Li3AuS2 (space group P42/mcm); r2SCAN+rVV10; electron DOS mass: 0.75 m_0; lightest principal electron mass: 0.45 m_0; heaviest principal electron mass: 0.46 m_0; splitting between the lowest and next conduction bands at the conduction band minimum: 0.00 eV; density of states effective mass of holes mdh: 1.13 m_0; minimum eigenvalue of the hole effective-mass tensor: 0.23 m_0
RhPtSn (space group Pnma), element: Sn; PBEsol, harmonic; PBEsol rms displacement of Sn along one axis at 298 K: 0.080 Å